First-principles data

Within transition-state theory on optB88-vdW//r2SCAN+rVV10, the reaction Hf(NEtMe)4 → HfC12H32N4(H)* (in which the surface's O-H bond parts, with what it took from the surface in brackets; Hf(NEtMe)4 = tetrakis(ethylmethylamido)hafnium) on amorphous HfO<sub>2</sub> with 6.7 OH/nm² (1.19 nm² supercell, gas pressure 10 Pa) (remark: r2SCAN+rVV10 missed its lab check on sticking probabilities; crowded by its periodic images; includes a rearrangement of the surface; one patch of a glass that a learned potential made; the product can fall back, so it assumes a further step that takes 1 s; with estimated vibrations) is found to have a log10 of the net rate per site in s⁻¹, ignoring competing reactions (150 °C) of 4.1, a log10 of the net rate per site in s⁻¹, ignoring competing reactions (250 °C) of 4.1, a log10 of the net rate per site in s⁻¹, ignoring competing reactions (350 °C) of 3.8 and a log10 of the net rate per site in s⁻¹, ignoring competing reactions (450 °C) of 1.0.
The reaction Hf(NEtMe)4 → Hf(NEtMe)3* + NEtMe* (Hf(NEtMe)4 = tetrakis(ethylmethylamido)hafnium) on non-crystalline Al<sub>2</sub>O<sub>3</sub> with an areal fluorine density of 7.2 atoms nm⁻² (2.22 nm² supercell, gas pressure 10 Pa) was studied in transition-state theory on HSE06-D3(BJ)//r2SCAN+rVV10 (remark: r2SCAN+rVV10 missed its lab check on sticking probabilities; includes a rearrangement of the surface; one patch of a glass that a learned potential made; the slab has a lower form), where its log10 of the net rate per site in s⁻¹, ignoring competing reactions (150 °C) equals 3.4, its log10 of the net rate per site in s⁻¹, ignoring competing reactions (250 °C) equals 4.0, its log10 of the net rate per site in s⁻¹, ignoring competing reactions (350 °C) equals 4.0 and its log10 of the net rate per site in s⁻¹, ignoring competing reactions (450 °C) equals 4.0.
Within transition-state theory on optB88-vdW//r2SCAN+rVV10, the reaction [C4H9S]* + InMe3 → Me* + [C4H9S]InMe2 (InMe3 = trimethylindium) at a full inhibitor layer of butanethiol (bound by BuSH → C4H9S* + ½ H2; 5.6 per nm²) on bare TiN(100) (1.78 nm² cell, gas at 10 Pa) (remark: not checked against measurements; from a constrained structure, not a true saddle; its electronic state is in doubt; the constraint may raise the top; the reference layer relaxed to a lower form; with estimated vibrations) is found to have a Arrhenius activation energy of the reaction from the adsorbed state (250 °C) of 2.09 eV and a log10 of the rate constant of the reaction from the adsorbed state in s⁻¹ (250 °C) of -9.0.
Within transition-state theory on optB88-vdW//r2SCAN+rVV10, the reaction Si-H* + Ru(tmm)(CO)3 → Si-Ru(CO)3(tmm·H)* (Ru(tmm)(CO)3 = tricarbonyl(trimethylenemethane)ruthenium) at a full inhibitor layer of butanethiol (bound by BuSH + NH2* → C4H9S* + NH3; 3.4 per nm²) on NH<sub>2</sub>/H-terminated Si(100)-(2×1) (one of each per dimer, all NH<sub>2</sub> on the same side of the dimer row) (1.18 nm² supercell, gas pressure 10 Pa) (remark: not checked against measurements; an unconfirmed saddle; the product can fall back, so it assumes a further step that takes 1 s; with estimated vibrations) is found to have a log10 of the net rate per site in s⁻¹, ignoring competing reactions (150 °C) of -16.6, a log10 of the net rate per site in s⁻¹, ignoring competing reactions (250 °C) of -16.1 and a log10 of the net rate per site in s⁻¹, ignoring competing reactions (350 °C) of -15.9.
Within HSE06-D3(BJ)//r2SCAN+rVV10, H2 adsorbed on Cu2O(100) with 5.6 bridging OH per nm² (a model of copper's native oxide), carrying the product of O-H* + Ru(dmpd)2 → O-Ru(dmpd)* + Hdmpd (lateral cell area: 1.43 nm²) (remark: not checked against measurements; a bond of the adsorbed molecule is much longer than in the gas; the precursor's own reaction is doubtful; the reference surface relaxed to a lower form) is found to have a molecular adsorption energy (negative if bound) of -0.10 eV.
Within transition-state theory on HSE06-D3(BJ)//r2SCAN+rVV10 (no better than guessing on published processes), the initial uptake of bis(ethylbenzene)molybdenum with no inhibitor on Cl-Si(100) (2×1, singly terminated dimer atoms) relative to a-SiO<sub>2</sub> at a surface OH coverage of 4.1 nm⁻² (precursor partial pressure 10 Pa) (remark: r2SCAN+rVV10 missed its lab check on sticking probabilities; first steps on ideal surfaces, not a film's selectivity; one patch of a glass that a learned potential made; the limits are for a further step that takes 1 s or no time; the slab has a lower form; this approach missed its lab check on selectivity; uptake on Cl-terminated Si is rough; uptake on SiO2 is rough) is found to have a lower limit of log10 of the uptake rate on Cl-terminated Si over that on SiO2 (150 °C) of -18.0, a lower limit of log10 of the uptake rate on Cl-terminated Si over that on SiO2 (250 °C) of -14.8, a lower limit of log10 of the uptake rate on Cl-terminated Si over that on SiO2 (350 °C) of -12.6, a upper limit of log10 of the uptake rate on Cl-terminated Si over that on SiO2 (150 °C) of -15.6, a upper limit of log10 of the uptake rate on Cl-terminated Si over that on SiO2 (250 °C) of -10.3 and a upper limit of log10 of the uptake rate on Cl-terminated Si over that on SiO2 (350 °C) of -6.6.
Within transition-state theory on r2SCAN+rVV10, the reaction Si(nPr)(OMe)3 → C6H15O3Si* + H* (by C-H scission, on the surface's metal atoms; Si(nPr)(OMe)3 = trimethoxy(propyl)silane) on bare TaN(100), cubic phase, distorted (1.54 nm² supercell, gas pressure 10 Pa) (remark: this method missed its lab check on sticking probabilities; a structure isn't fully relaxed; assumes that the H is carried off; its electronic state is in doubt; the ideal slab's distortion is peculiar to this cell) is found to have a log10 of the net rate per site in s⁻¹, ignoring competing reactions (150 °C) of -1.1, a log10 of the net rate per site in s⁻¹, ignoring competing reactions (250 °C) of 1.4, a log10 of the net rate per site in s⁻¹, ignoring competing reactions (350 °C) of 3.0 and a log10 of the net rate per site in s⁻¹, ignoring competing reactions (450 °C) of 3.9.
Within transition-state theory on optB88-vdW//r2SCAN+rVV10, the reaction Ru(PhEt)(Et-chd) → Ru(Et-chd)* + PhEt* (Ru(PhEt)(Et-chd) = (1-ethyl-1,4-cyclohexadiene)(ethylbenzene)ruthenium) at a full inhibitor layer of acetylacetone (enol) (bound by Hacac → C5H7O2* + ½ H2; 2.7 per nm²), less one molecule per cell, on bare Cu(111) (1.48 nm² cell, gas at 10 Pa) (remark: not checked against measurements; from a constrained structure, not a true saddle; the inhibitors move aside, over an unknown barrier; with estimated vibrations) is found to have a Arrhenius activation energy of the reaction from the adsorbed state (250 °C) of 0.32 eV, a log10 of the rate constant of the reaction from the adsorbed state in s⁻¹ (250 °C) of 11.0, a log10 of the reverse rate constant in s⁻¹ (250 °C) of 9.7 and a log10 of the forward rate per site in s⁻¹, ignoring the reverse reaction (250 °C) of 4.1.
Within transition-state theory on rev-vdW-DF2//r2SCAN+rVV10 (no better than guessing on published processes), the initial uptake of bis(cyclopentadienyl)cobalt with no inhibitor on disordered RuO<sub>2</sub> layer on Ru(0001) with 3.8 OH per nm² (a model of ruthenium's native oxide) versus amorphous SiO<sub>2</sub> with 4.1 OH per nm² (precursor partial pressure 10 Pa) (remark: this method missed its lab check on sticking probabilities; first steps on ideal surfaces, not a film's selectivity; one patch of a glass that a learned potential made; the slab has a lower form; this approach missed its lab check on selectivity; uptake on oxidised Ru may be too high) is found to have a log10 of the uptake rate on oxidised Ru over that on SiO2 (150 °C) of 11.5, a log10 of the uptake rate on oxidised Ru over that on SiO2 (250 °C) of 9.1 and a log10 of the uptake rate on oxidised Ru over that on SiO2 (350 °C) of 6.8.
Within optB88-vdW//r2SCAN+rVV10, the reaction MoO2Cl2 → MoO2Cl2* (between the inhibitors) at a full inhibitor layer of butanethiol (bound by BuSH → C4H9S* + H*; 4.4 per nm²), less one molecule per cell, on clean NiSi(010) facet (space group No. 62 in the Pnma setting, shortest lattice vector b) (lateral cell area: 1.13 nm²) (remark: not checked against measurements; other bonds change too; the reference layer relaxed to a lower form; the slab has a lower form) is found to have a reaction energy (from the separated reactants to the adsorbed products) of -2.13 eV.
Within transition-state theory on HSE06-D3(BJ)//r2SCAN+rVV10, the reaction Mo(PhEt)(PhEt·H)* + H2 → MoH(PhEt)* + PhEt·H2 on amorphous TiO2 with 4.1 OH per nm², carrying the product of O-H* + Mo(PhEt)2 → O-Mo(PhEt)(PhEt·H)* (1.46 nm² cell, gas at 10 Pa) (remark: not checked against measurements; one patch of a glass that a learned potential made; other bonds change too; the precursor's own reaction is doubtful) is found to have a Arrhenius activation energy of desorption of the gaseous product (250 °C) of 0.89 eV and a log10 of the rate constant of desorption of the gaseous product in s⁻¹ (250 °C) of 10.5.
The reaction MoCl5 → MoCl4* + Cl* on Mo(110), with half a layer of O in threefold hollows (2×1) (1.12 nm² cell, gas at 10 Pa) was studied in transition-state theory on optB88-vdW//r2SCAN+rVV10 (remark: r2SCAN+rVV10 missed its lab check on sticking probabilities; a higher saddle may lie on the way; an upper limit; no saddle was found), where its log10 of the reaction probability per collision (250 °C) equals 0.0.
Within transition-state theory on optB88-vdW//r2SCAN+rVV10, bis(ethylcyclopentadienyl)ruthenium adsorbed on a full inhibitor layer of (diethylamino)trimethylsilane (bound by SiMe3(NEt2) → SiC7H18N* + ½ H2; 1.9 per nm²), less one molecule per cell, on bare Ru(0001) (1.57 nm² cell) (remark: not checked against measurements; the inhibitors move aside, over an unknown barrier; with estimated vibrations) is found to have a Arrhenius activation energy of molecular desorption (250 °C) of 2.58 eV, a log10 of the rate constant of molecular desorption in s⁻¹ (150 °C) of -12.3, a log10 of the rate constant of molecular desorption in s⁻¹ (250 °C) of -6.4 and a log10 of the rate constant of molecular desorption in s⁻¹ (350 °C) of -2.4.
Within transition-state theory on r2SCAN+rVV10, the reaction O-[C3H9Si]* + Ru(acac)3 → O-Ru(acac)2* + [C3H9Si]acac (Ru(acac)3 = tris(acetylacetonato)ruthenium) at a full inhibitor layer of (dimethylamino)trimethylsilane (bound by SiMe3(NMe2) + H* → SiC3H9* + C2H7N; 2.8 per nm²), less one molecule per cell, on amorphous SiO<sub>2</sub> with 4.1 OH/nm² (1.45 nm² supercell, gas pressure 10 Pa) (remark: not checked against measurements; a higher saddle may lie on the way; crowded by its periodic images; one patch of a glass that a learned potential made; the slab has a lower form; with estimated vibrations) is found to have a log10 of the net rate per site in s⁻¹, ignoring competing reactions (150 °C) of -35.2, a log10 of the net rate per site in s⁻¹, ignoring competing reactions (250 °C) of -29.3 and a log10 of the net rate per site in s⁻¹, ignoring competing reactions (350 °C) of -25.3.
The reaction Co(C5H5)* + H2 → CoH* + CpH on amorphous Si3N4 with 4.3 NH2 and 4.3 NH per nm², carrying the product of N-H* + CoCp2 → N-Co(C5H5)* + CpH (1.16 nm² supercell, gas pressure 10 Pa) was studied in transition-state theory on ωB97M-V//r2SCAN+rVV10 (remark: not checked against measurements; its edge-sharing tetrahedra may be unusually reactive; one patch of a glass that a learned potential made; the precursor's own reaction is doubtful; the reference surface relaxed to a lower form; the slab has a lower form), where its log10 of the reverse rate constant in s⁻¹ (250 °C) equals 11.7, its Arrhenius activation energy of desorption of the gaseous product (250 °C) equals 0.80 eV, its log10 of the rate constant of desorption of the gaseous product in s⁻¹ (250 °C) equals 9.6 and its log10 of the reaction probability per collision (250 °C) equals -11.9.
HfCl4 adsorbed on a full inhibitor layer of pyridine (bound by pyridine → C5H4N* + ½ H2; 4.7 per nm²) on bare W(110) (1.48 nm² cell) was studied in rev-vdW-DF2//r2SCAN+rVV10 (remark: not checked against measurements; the inhibitors move aside, over an unknown barrier), where its molecular adsorption energy (negative if bound) equals -0.75 eV.
Within HSE06-D3(BJ)//r2SCAN+rVV10, the reaction Ru(C6H6)(chd·H)* + H2 → RuH(C6H6)* + chd·H2 on amorphous MoO3 with 4.1 OH per nm² (a model of molybdenum's native oxide), carrying the product of O-H* + Ru(C6H6)(chd) → O-Ru(C6H6)(chd·H)* (lateral cell area: 1.46 nm²) (remark: not checked against measurements; a lower path may exist; one patch of a glass that a learned potential made; the precursor's own reaction is doubtful) is found to have an activation barrier (from the adsorbed state) of 1.60 eV and a transition-state energy (relative to the separated reactants) of 1.43 eV.
MoOCl4 adsorbed on Si<sub>0.5</sub>Ge<sub>0.5</sub>(100)(2×1) at 1 ML H coverage (one H on each dimer atom) (lateral cell area: 1.22 nm²) was studied in r2SCAN+rVV10 (remark: an electron probably moves on adsorption; one random arrangement of the alloy), where its shortest distance from the molecule's Mo to the surface's H equals 2.26 Å.
The reaction Ru(tmm)(CO)3 → C7H5O3Ru* + H* (by C-H scission, and then H2O leaves to the gas; Ru(tmm)(CO)3 = tricarbonyl(trimethylenemethane)ruthenium) at a full inhibitor layer of aniline (bound by aniline + OH* → C6H6N* + H2O; 3.6 per nm²) on Co native oxide surface model: wurtzite CoO(0001), 5.7 OH/nm², all bridging (1.40 nm² supercell, gas pressure 10 Pa) was studied in transition-state theory on rev-vdW-DF2//r2SCAN+rVV10 (remark: not checked against measurements; an upper limit; from a constrained structure, not a true saddle; other bonds change too; this method nearly closes the oxide's gap; with estimated vibrations), where its log10 of the reverse rate constant in s⁻¹ (250 °C) equals 9.0.
Within RPBE//r2SCAN+rVV10, the reaction C2H3O2* → C2H3O* + O* at a full inhibitor layer of acetic acid (bound by AcOH + OH* → C2H3O2* + H2O; 3.8 per nm²) on non-crystalline RuO<sub>2</sub> skin on Ru(0001) carrying 3.8 OH groups per nm² (native oxide of ruthenium, modelled) (lateral cell area: 1.57 nm²) (remark: r2SCAN+rVV10 missed its lab check on layers' densities and losses; a lower path may exist; its electronic state is in doubt; one patch of a glass that a learned potential made) is found to have an activation barrier of 2.25 eV.
Within transition-state theory on r2SCAN+rVV10, H2 adsorbed on a full inhibitor layer of acetylacetone (enol) (bound by Hacac → C5H7O2* + H*; 2.6 per nm²) on clean C54-TiSi<sub>2</sub>(001) (lateral cell area: 1.57 nm²) (remark: this method missed its lab check on layers' densities and losses; the slab has a lower form) is found to have a log10 of the prefactor of molecular desorption in s⁻¹ (250 °C) of 11.9, a log10 of the rate constant of molecular desorption in s⁻¹ (150 °C) of 12.3, a log10 of the rate constant of molecular desorption in s⁻¹ (250 °C) of 12.2, a log10 of the rate constant of molecular desorption in s⁻¹ (350 °C) of 12.1 and a log10 of the rate constant of molecular desorption in s⁻¹ (450 °C) of 12.1.
Within transition-state theory on r2SCAN+rVV10, the reaction O-H* + HfCp(NMe2)3 → O-Hf(C5H5)(NMe2)2* + HNMe2 (HfCp(NMe2)3 = (cyclopentadienyl)tris(dimethylamido)hafnium) on hydroxylated hexagonal La<sub>2</sub>O<sub>3</sub>(0001) (10.0 OH/nm²) (1.20 nm² supercell, gas pressure 10 Pa) (remark: this method missed its lab check on sticking probabilities; includes a rearrangement of the surface; the slab has a lower form; the surface has many forms, and lower ones may exist) is found to have a log10 of the net rate per site in s⁻¹, ignoring competing reactions (150 °C) of 4.1, a log10 of the net rate per site in s⁻¹, ignoring competing reactions (250 °C) of 4.0, a log10 of the net rate per site in s⁻¹, ignoring competing reactions (350 °C) of 3.3 and a log10 of the net rate per site in s⁻¹, ignoring competing reactions (450 °C) of 2.1.
The reaction Hf(NMe2)4 → Hf(NMe2)3* + NMe2* (Hf(NMe2)4 = tetrakis(dimethylamido)hafnium) at a full inhibitor layer of aniline (bound by aniline → C6H6N* + ½ H2; 3.0 per nm²) on bare Rh(111) (0.99 nm² cell, gas at 10 Pa) was studied in transition-state theory on rev-vdW-DF2//r2SCAN+rVV10 (remark: not checked against measurements; an unconfirmed saddle; its electronic state is in doubt; r2SCAN+rVV10's magnetism here may be an artefact; the inhibitors move aside, over an unknown barrier; the product can fall back, so it assumes a further step that takes 1 s; with estimated vibrations), where its log10 of the net rate per site in s⁻¹, ignoring competing reactions (150 °C) equals -17.1, its log10 of the net rate per site in s⁻¹, ignoring competing reactions (250 °C) equals -17.7 and its log10 of the net rate per site in s⁻¹, ignoring competing reactions (350 °C) equals -18.1.
Within transition-state theory on optB88-vdW//r2SCAN+rVV10, the reaction Hf(MeCp)2Me(OMe) → C14H19HfO* + H* (by C-H scission; Hf(MeCp)2Me(OMe) = methoxo(methyl)bis(methylcyclopentadienyl)hafnium) on clean NiAl(110) surface (0.92 nm² supercell, gas pressure 10 Pa) (remark: r2SCAN+rVV10 missed its lab check on sticking probabilities; assumes that the H is carried off) is found to have a log10 of the net rate per site in s⁻¹, ignoring competing reactions (150 °C) of -1.2, a log10 of the net rate per site in s⁻¹, ignoring competing reactions (250 °C) of -1.6, a log10 of the net rate per site in s⁻¹, ignoring competing reactions (350 °C) of -1.9 and a log10 of the net rate per site in s⁻¹, ignoring competing reactions (450 °C) of -2.0.
Within transition-state theory on rev-vdW-DF2//r2SCAN+rVV10, H2 adsorbed on AlN(0001), with NH2 on three in four of the top Al atoms and NH3 on the rest, carrying the product of N-H* + MoCp2H2 → N-MoH2(C5H5)* + CpH (lateral cell area: 1.00 nm²) (remark: not checked against measurements; the polar slab has an unscreened field; the precursor's own reaction is doubtful) is found to have a log10 of the rate constant of molecular desorption in s⁻¹ (350 °C) of 13.0 and a log10 of the rate constant of molecular desorption in s⁻¹ (450 °C) of 13.0.
The reaction C4H10O3P* + H2 → BuPO3H2 + H* at a full inhibitor layer of butylphosphonic acid (bound by BuPO3H2 + OH* → PC4H10O3* + H2O; 1.4 per nm²) on amorphous WO<sub>3</sub> with an OH density of 4.1 nm⁻², as a model of native W oxide (lateral cell area: 1.46 nm²) was studied in r2SCAN+rVV10 (remark: one patch of a glass that a learned potential made), where its Bader charge of the reacting W atom at the transition state equals 3.10 e.
Within rev-vdW-DF2//r2SCAN+rVV10, the reaction Ru(acac)2(CO)2 → RuC12H14O6* (in which its C bonds to the surface's O; Ru(acac)2(CO)2 = bis(acetylacetonato)dicarbonylruthenium) on hydroxylated monoclinic ZrO2(-111), with 4.5 bridging OH per nm² (1.33 nm² cell) (remark: not checked against measurements) is found to have a reaction energy (from the separated reactants to the adsorbed products) of -1.02 eV.
Within rev-vdW-DF2//r2SCAN+rVV10, the reaction CoCp(CO)2 → Co(CO)2* + C5H5* (CoCp(CO)2 = dicarbonyl(cyclopentadienyl)cobalt) at a full inhibitor layer of aniline (bound by aniline → C6H6N* + ½ H2; 2.0 per nm²), less one molecule per cell, on bare Co(0001) (1.47 nm² cell) (remark: not checked against measurements; other bonds change too) is found to have a reaction energy (from the separated reactants to the adsorbed products) of -1.84 eV.